Q: What does r²SCAN+U give for Ba2Co2O5 [C2]?
A: The maximum magnetic moment on an individual atom is 2.65 Bohr magnetons, the μ_0M_s is 0.00 T and the energy of the lowest non-ferromagnetic order relative to the ferromagnetic state is -174 meV per magnetic atom.

Q: What does r²SCAN+rVV10 give for CsTeSe3 [P2_1/c]?
A: The average volume per atom is 34 Å3/atom.

Task: estimate the DFT (r2SCAN) result for Rb3CdAsBr2 [R3m].
Answer: heat of formation -1.3 eV/atom

Q: What does DFT (r2SCAN) give for Ba2LuF7 [P-1]?
A: The high-frequency dielectric constant ε∞ (r2SCAN) is 2.36.

Q: What does DFT (r2SCAN) give for Sc2FeSi2 [C2/m]?
A: The magnetic moment per atom is 0.0 μ_B/atom.

Task: estimate the DFT (r2SCAN) result for YPtAs [P6_3/mmc] (spin-restricted).
Answer: average volume per atom 20 Å3/atom

Q: What does DFT (r2SCAN) give for Mn2Fe2Co3Ni [P4/mmm]?
A: The average volume per atom is 12 Å3/atom.

Task: estimate the DFT (r2SCAN) result for Ca2YTaO6 [P21/c].
Answer: density ρ 5.67 g/cm3, energy relative to the most stable decomposition products 2 meV atom⁻¹ and cohesive energy (E_coh) 6.80 eV/atom

Q: What does DFT (r2SCAN) give for Gd2Au2Cd [P4/mbm]?
A: The theoretical energy band gap is 0.0 eV.

Task: estimate the derived from G₀W₀@HSE06 result for Rb2SiH6 [Fm-3m] (start: HSE06).
Answer: Eg(G0W0) − Eg(HSE06) 1.90 eV

Q: What does DFT (PBEsol) give for Co2Ni2Zn [I4/mmm]?
A: The density ρ is 9.22 g/cm3 and the density of states at the Fermi level is 0.86 per eV per atom.

Task: estimate the DFT (r2SCAN) result for V2SCl2 [R3m].
Answer: maximum magnetic moment on an individual atom 2.32 Bohr magnetons, μ_0M_s 0.00 T and energy of the lowest non-ferromagnetic order relative to the ferromagnetic state -210 meV per magnetic atom

Task: estimate the DFT (PBE) result for Tb3V2B10 [P6/mmm].
Answer: average volume per atom 10 Å3/atom

Task: estimate the DFT (PBE) result for WSe2 [R3m].
Answer: density ρ 7.68 g/cm3, energy relative to the most stable decomposition products -561 meV atom⁻¹ and cohesive energy (E_coh) 5.11 eV/atom
As measured, WSe2 (P63/mmc) has a density of 9.2 g/cm³ and a cohesive energy of 5.13 eV per atom (heats of formation).

Task: estimate the r²SCAN+D4 result for C4O2S4 [P2_1/c].
Answer: lattice energy 96.4 kJ mol⁻¹

Task: estimate the DFT (r2SCAN) result for K3Ru2O8 [R-3m].
Answer: average volume per atom 17 Å3/atom